HISS gives Te on O's site in α-Al2O3 in R-3c (net spin 0 μB at charge +2 and 1 μB at charge +1) (remark: such values missed their lab check) a Franck–Condon energy E_FC in final charge state +2, from the ground-state geometry of initial charge state +1 of 1.87 eV, a Huang–Rhys factor in charge state +2, starting from the geometry of charge state +1 of 35, an effective phonon energy ħΩ in charge state +2, along the +2/+1 configuration coordinate of 48 meV, a Franck–Condon energy E_FC in final charge state +1, from the ground-state geometry of initial charge state +2 of 1.99 eV, a Huang–Rhys factor in charge state +1, starting from the geometry of charge state +2 of 44 and an effective phonon energy ħΩ in charge state +1, along the +2/+1 configuration coordinate of 40 meV. harmonic transition-state theory on rev-vdW-DF2 gives the reaction cyclo[C(CH2CH3)CH2CH2CHCH]* → EtCpH* + H* on Al-terminated NiAl(100) (EtCpH: 1-ethylcyclopentadiene) (remark: this method missed its lab check on barriers; the barrier may be too low, as DFT didn't follow the whole path) a log₁₀ of the forward rate constant k_f (s⁻¹) at 200 °C of 5.3, a log₁₀ of the forward rate constant k_f (s⁻¹) at 300 °C of 6.8, a log₁₀ of the forward rate constant k_f (s⁻¹) at 400 °C of 7.8 and a log10 of the reverse rate constant in s⁻¹ at 300 °C, per site at unit coverages of 1.5. HSE06 predicts that a pair made of Ca on the Y site and Ge on the Y site in cubic yttrium(III) oxide (charge +2, spin 1, on the Y site with 6 O at a mean 2.28 Å and the Y site with 6 O at a mean 2.28 Å, about C1 symmetry, nucleus: Ge with 4 O at 1.78 to 1.80 Å, part of the defect, 2.91 Å from the atom with the most spin) (remark: the isotropic part lacks core polarization) has an isotropic ⁷³Ge hyperfine constant of 0.99 MHz and a uniaxial part (A∥ − A_iso)/2 of the Ge-73 hyperfine tensor of -0.03 MHz. r2SCAN predicts that vacancy-mediated Cd diffusion in V2AlC (vanadium aluminium carbide) in P63/mmc, no. 194 (substituting for Al, as a complex with a vacant Al site) (remark: not checked against measurements) has an impurity–vacancy binding energy (positive if attractive) of 0.02 eV. HSE06 on r2SCAN geometries gives an O atom (bonded to 1 In and 2 Ga; 2.61 Å from the defect) at an O vacancy holding two H (charge 0; as two H on metals; the missing O was bonded to 3 Ga; nearest metals Ga at 1.9 Å, Ga at 2.3 Å, Ga at 2.7 Å, Ga at 3.0 Å and Ga at 3.3 Å) in amorphous In-Ga-O with In:Ga = 1:2 (remark: such values missed their lab check; a learned potential made the glass; includes a lasting rearrangement of the glass) a C_Q (e²qQ/h) of ¹⁷O of 5.38 MHz. r2SCAN predicts that an O atom (bonded to 3 In and 1 Zn; 3.62 Å from the defect) at interstitial H (charge -1; as a hydroxyl; nearest metals Ga at 2.3 Å, In at 2.5 Å, Ga at 2.5 Å, In at 2.6 Å and In at 2.9 Å) in amorphous indium gallium zinc oxide with an atomic ratio of In:Ga:Zn = 3:2:1 (remark: such values missed their lab check; a learned potential made the glass; metals trap two of the electrons, and in HSE06 such forms are almost never as stable as charge +1; includes a lasting rearrangement of the glass) has a C_Q (e²qQ/h) of ¹⁷O of 1.93 MHz and a η_Q of 0.55. r2SCAN predicts that an added Sb atom in Ta4N5 in I4/m (having taken the site of one Ta, which it pushed off) has a Bader charge on Sb of 2.05 e, a magnetic moment on the Sb atom of 0 μB, a relaxation volume of 13.4 Å³ and a nearest Sb–N separation of 2.04 angstrom. LC-ωPBE-D3(BJ)/SMD//B3LYP-D4 predicts that Ga–N bond breaking in GaF2(H2O)-NHGa(OH)2(H2O) (GaN model cluster) by H2O2(aq) with its O–O bond retained (3 additional explicit waters, etchant concentration 1 mol/L, via initial coordination of the entering group to the metal) (remark: this method missed its lab check; the metal has fewer neighbors than in many solids, so may react far more easily than its film; the metal may hold too few waters; ωB97M-V's barriers on metals are below measured ones; forms with a further bridge, which can be much lower, were left out) has an overall free-energy barrier ΔG‡ (25 °C, largest climb from the reactants or any earlier minimum) of 81.2 kJ/mol and a log10 of the Eyring rate constant per bond (s⁻¹) at 25 °C and 1 M etchant of -1.4. PBEsol predicts that polar orthorhombic (Pca21) ZrO2 with Sc on 6.25% of the cation sites and Cl on 3.12% of the anion sites (stress-free, one quasi-random Zr30Sc2O62Cl2 cell) has a mean static relative permittivity at constant strain of 27.0, a clamped static relative permittivity along a (long axis) of 23.4, an ε_b at fixed strain (static) of 28.7 and a low-frequency dielectric constant along [001], the polar axis, at constant strain of 29.0. TASK on r2SCAN geometries gives AlSb (F-43m) with a substitutional magnesium concentration of 1.1×10²¹ cm⁻³ (6.25% of the aluminum sublattice) (periodic impurity array (q = 0), undoped r2SCAN+rVV10 latt. params., w/o SOC) (remark: not checked against measurements) a M_rms·V_cell for dopant scattering of holes (q = 0.72 Å⁻¹, states 0.22 eV from E_v) of 83 eV Å³. r2SCAN+rVV10//rev-vdW-DF2 predicts that the reaction Mo(CH2CHCH2)Cp(CO)2* → Mo(cyclo[CCHCHCHCH])(CH2CHCH2)(CO)2* + H* on Mo(110) precovered with 9.1 NH per nm² (1.75 nm² cell) (remark: the same calculation in rev-vdW-DF2 missed its lab check on clean surfaces' barriers; the layer has a lower arrangement that the search missed; the barrier may be too high, as the path starts above the reactants' lowest state; the layer rearranges into a higher form than its reference, and a lower one may exist) has a barrier height from the adsorbed reactant to the transition state of 2.61 eV, a transition-state energy relative to the gas-phase reactant of -0.98 eV and a ΔΔE_TS (covered − clean, each vs. gas phase) of 3.67 eV. rev-vdW-DF2 predicts that an ordered monolayer of the carboxylic acid C9H18O2 (R-COOH → RCOO* + ½ H2, R = octyl) on bare Re(0001) (4.36 molecules per nm², 2 per cell) has a no. of gauche bonds in tails of 0 per cell, an avg. no. of bonds to substrate of 2 per molecule and an average length of the bonds between the molecule's oxygen and surface rhenium of 2.14 angstrom. r2SCAN+rVV10//rev-vdW-DF2 predicts that the reaction Rh(EtCp)(chd)* → Rh(cyclo[CH2CHCHCHCHCH])(EtCp)* + H* on Rh(111) precovered with 7.6 O per nm² (1.57 nm² cell, chd: 1,3-cyclohexadiene) (remark: the same calculation in rev-vdW-DF2 missed its lab check on clean surfaces' barriers; the layer has a lower arrangement that the search missed; counts from the reactant's rearranged layer; the top may be too high, as its layer is in a higher form than the reactant's; the search may have missed a lower arrangement of the layer; the slab's lower magnetic state isn't used; it binds differently on the clean surface) has a ΔΔE_TS (covered − clean, each vs. gas phase) of -0.15 eV. HSE06 on r2SCAN geometries predicts that a recoiling Si atom in Si2N2O (sinoite structure, axes c < b < a, bonded to 3 N and 1 O, 200-atom cell at 0 K, kicked along [0.4 -1 0.14], 32° from pointing at a bonded neighbour, on a line that passes 0.5 Å from the Si atom 3.0 Å ahead, one trajectory after a recoil of 56.3 eV) (remark: not checked against measurements) has an E_stored (relaxed defect configuration) of 4.87 eV. harmonic transition-state theory on rev-vdW-DF2 predicts that Co(CH2CHCH2)(CO)3* → Co(CO)3* + CH2CHCH2* on Cl-precovered, Si-terminated CoSi2(111) (8.1 Cl/nm²) (1.49 nm² of surface per periodic cell) (remark: this method missed its lab check on clean surfaces' barriers; the surface itself rearranges; a lower path may have been missed; may be too fast, as any rise to the separated fragments isn't counted) has a log₁₀ of the forward rate constant k_f (s⁻¹) at 200 °C of -10.7, a log₁₀ of the forward rate constant k_f (s⁻¹) at 300 °C of -6.5, a log₁₀ of the forward rate constant k_f (s⁻¹) at 400 °C of -3.6 and a base-10 logarithm of the reaction probability per incident gas molecule at 300 °C, if not blocked by the layer of -20.4. HSE06 on r2SCAN geometries gives GaAs (F-43m) with P replacing 3.12% of the As atoms (6.9×10²⁰ cm⁻³) (periodically repeated neutral dopants, lattice constants fixed at the undoped r2SCAN values, no SOC) (remark: not checked against measurements) a VBM shift upon doping, with host-core alignment of -0.014 eV, a spectral weight P_Km(k) of the valence band edge state of 100 %, a fraction of the valence band edge state on phosphorus of 1.9 %, a change in CBM energy due to doping, with the host atom cores as reference of -0.004 eV, a CBM spectral weight of 100 % and a CBM weight on P of 1.8 %. HSE06 on r2SCAN geometries predicts that an O atom (bonded to 3 Ga; 2.43 Å from the defect) at interstitial H (charge -1; as H on metal; nearest metals Ga at 1.6 Å, Ga at 1.7 Å, Ga at 2.7 Å, Ga at 3.1 Å and Ga at 3.1 Å) in amorphous In-Ga-O with In:Ga = 1:5 (remark: such values missed their lab check; a learned potential made the glass; usually not the lowest form at this charge) has a C_Q (e²qQ/h) of ¹⁷O of 6.76 MHz. r2SCAN gives an O atom (bonded to 3 Ga; 2.58 Å from the defect) at interstitial H (charge +1; as a hydroxyl; nearest metals Ga at 2.3 Å, Ga at 2.4 Å, Ga at 2.7 Å, Ga at 2.9 Å and Ga at 3.1 Å) in amorphous Ga-Zn oxide (Ga:Zn = 5:1) (remark: not checked against measurements; a learned potential made the glass; without the cell's charged background, about 0.2 eV higher per unit of positive charge; with the core hole its sign may differ) an initial-state O 1s binding energy relative to the average for oxygen in the defect-free film of -0.14 eV and an O 1s BE shift (initial state only, same atom, defective minus pristine) of 0.13 eV. r2SCAN gives a Zn atom (bonded to 4 O; 2.77 Å from the defect) at an O vacancy (charge 0; the missing O was bonded to 1 Ga and 2 Zn; nearest metals Zn at 1.6 Å, Zn at 1.6 Å, Ga at 2.4 Å, Zn at 2.7 Å and Zn at 2.8 Å) in amorphous Ga-Zn-O with Ga:Zn = 1:5 (remark: not checked against measurements; a learned potential made the glass; with the core hole its sign may differ) an initial-state Zn 1s binding energy relative to the average for zinc in the defect-free film of 0.03 eV and a Zn 1s BE shift (initial state only, same atom, defective minus pristine) of 0.12 eV. HSE06 gives V_O with added N near the a-SiO2/a-InGaZnO4 interface (model 2) (d_int = 1.3 Å (in a-InGaZnO4, from interface #2)) (remark: one site in one model; a metastable level; the glass itself may hold the carrier; the defect moves or rebonds away from this site; includes a wider rearrangement of the stack; this method missed its lab check) a trap energy E_T − E_V for the +4/+3 transition, with respect to the a-InGaZnO4 valence band of 1.84 eV and a trap energy E_T − E_V for the +2/+1 transition, with respect to the a-InGaZnO4 valence band of 2.29 eV. PBE0-D3(BJ)//ωB97X-D3(BJ) gives the gas-phase protolysis TiCpCl3 + CH3OH → Ti(CH3O)Cl3 + CpH (remark: the same calculation in ωB97M-V missed its lab check on activation energies; part of the path wasn't followed, so the barrier may be higher) an activation enthalpy ΔH‡ at 298 K for the singlet pathway from isolated reactants of 91.2 kJ/mol. r2SCAN with a full core hole gives an O atom (neighbours Ga at 1.86 Å (which has 4 O), Ga at 1.90 Å (4 O), Zn at 2.03 Å (4 O), Zn at 2.27 Å (4 O)) in low-density a-InGaZnO4 model with ρ = 5.24 g·cm⁻³ (non-defective cell, melt-quench realization 7, spectrum broadened by 1 eV, photon energies calibrated using the experimental ZnO peak) (remark: not checked against measurements; a learned potential made the glass) an oxygen K-edge photoabsorption cross section at peak 1 of 3 of 1.46 Mb, a cross section at the 2nd of 3 maxima in the O K-edge NEXAFS of 1.00 Mb and a σ_peak (O K-edge XAS, peak 3 of 3) of 0.36 Mb. DD-PBE0 on HSE06 geometries predicts that a pair made of Ca on the Ga site and Mn on the Ga site in GaN (gallium(III) nitride) (charge +1, spin 1, about Cs symmetry, nucleus: Ca with 4 N at 2.21 to 2.29 Å, part of the defect, 3.18 Å from the atom with the most spin) has a ⁴³Ca quadrupolar coupling constant C_Q of -2.15 MHz and a spin density integrated over the atom's Voronoi cell of 0.004 electrons. PBEsol on r2SCAN geometries gives the recoil ejection of Ta from the surface of clean Ta(100) surface (kick along the outward normal to the outermost Ta, 9 Ta-Ta bonds to the surface, 0.87 nm² cell at 0 K) (remark: the same calculation in r2SCAN missed its lab check on differences between elements' cohesive energies) a neutral Ta removal energy at frozen geometry of 9.96 eV. r2SCAN predicts that a pair made of Al on the Ge site and H in an interstitial position in alpha-quartz germanium oxide in P3121, no. 152 (most favourable atomic arrangement for each defect charge) (remark: not checked against measurements) has a relaxation volume of the defect with charge 0 of 4.7 Å³, a biaxial strain coefficient of the formation energy, (001) plane, tensile strain positive, charge state q = 0 of -18 meV/%, a rate of change of the formation energy with uniaxial-stress tensile strain along [100], q = 0, lowest value over orientations of -23 meV/% and a rate of change of the formation energy with uniaxial-stress tensile strain along [100], q = 0, highest value over orientations of 14 meV/%. r2SCAN ΔSCF on r2SCAN+rVV10 geometries predicts that an Al atom (in CH3Al; bonded to C, and to 3 F of the surface) of reacted AlHMe2 (split into CH3Al (on F) and CH4 (with no bond to the surface)) on fluorinated monoclinic HfO2(-111), with 18.3 F per nm² (coverage 0.76 per nm²) (remark: its lab check passed, but had no case like this; the surface is metastable, as it has a lower form; its calibration, in a metal, may not carry over; other products may be lower) has a binding energy E_b of the aluminum 2p3/2 level with respect to the vacuum level of the surface without adsorbates (calibrated to one measured line) of 82.46 eV. ωB97M-V/SMD//B3LYP-D4 with 12 explicit outer waters predicts that [VF4(OH)(H2O)]⁻(aq) (octahedral, spin multiplicity 2) has a sum of IAO charges on the outer-shell water molecules of -0.06 e. HSE06 gives a V_N–F complex near the Si3N4/polar Al0.25Ga0.75N interface (Al0.25Ga0.75N side of interface 1 with Si3N4 (Al0.25Ga0.75N(0001), metal polarity), distance 1.4 Å) (remark: one site in one model; this method missed its lab check) a thermodynamic charge-state transition energy (+2/0) from the valence band top of Al0.25Ga0.75N of 2.81 eV. rev-vdW-DF2 gives an ordered monolayer of the thiol C12H23F3S (R-SH → RS* + H*, R = 12,12,12-trifluorododecyl, H* on a surface anion) on bare monoclinic ZrO2(-111) (4.51 molecules per nm², 2 per cell) (remark: this kind of calculation missed its lab check; protons moved, so the layer isn't quite the equation's product) a z_max(molecules) − z_max(uncoated surface), excluding H atoms of 14.1 angstrom. HSE06-D3(BJ)//r2SCAN+rVV10 gives the etch step (*O)3Si(OH) + HF(g) + NH3(g) → (*O)2SiF(OH) + *OH + NH3(g) (HF breaking the Si-O back bond, with NH3 as the proton's relay) on amorphous SiO2 surface with an OH density of 4.1 nm⁻² (site with one Si atom initially bonded to four O atoms (1.59, 1.61, 1.64, 1.65 Å), 1.45 nm² surface cell) (remark: not checked against measurements; one patch of a glass that a learned potential made; one site of one small amorphous model; the surface is metastable, as it has a lower form) a ΔE_r from isolated reactants to desorbed products of -1.23 eV, a lowest reaction energy found among the sites, separated reactants to separated products of -1.36 eV, an energy of reaction from the isolated reactants to the adsorbed products, without desorption of -2.11 eV and a reaction energy of the product desorption step of 0.88 eV. one-shot HSE06 on r2SCAN+rVV10 orbitals and geometries predicts that an unsupported (001) thin film of brookite-phase TiO2 with 6 cation layers (orientation given for a 9.2 × 5.4 × 5.1 Å bulk cell, top and bottom each with 1 × (O exchanged for 2 Cl) per 50 Å²) (remark: not checked against measurements; these methods wrongly put other TiO2 phases below rutile) has an energy relative to the bulk rutile (P42/mnm) phase and free HCl and H2O at 0 K of 69.6 meV per cation and a total energy of the uncleaved crystal relative to that of bulk rutile (space group P42/mnm) of -42.7 meV per cation. r2SCAN molecular dynamics gives one impact of a neutral 25 eV Ar atom on H-Si(111) with one Si-H bond on each topmost Si atom (normal incidence, aimed 0.1 Å from the highest Si atom, on a line passing 0.10 Å from an H 1.5 Å above the top and 0.10 Å from an Si at the top, slab at 0 K, depths below the host's highest atom, negative above it) (remark: one trajectory, not a mean) a total kinetic energy of the slab atoms after 35.1 fs of 6.47 eV, a total kinetic energy of the slab atoms after 46.7 fs of 12.00 eV, a total kinetic energy of the slab atoms after 112.8 fs of 4.30 eV, a total kinetic energy of the slab atoms after 195.2 fs of 3.03 eV, a total kinetic energy of the slab atoms after 273.1 fs of 2.24 eV and a total kinetic energy of the slab atoms after 308.8 fs of 2.04 eV.